Within SevenNet-0 (machine-learned potential), TiV3O8 (Cmmm, no. 65) is found to have an energy relative to the Immm order of -0.957 meV/atom.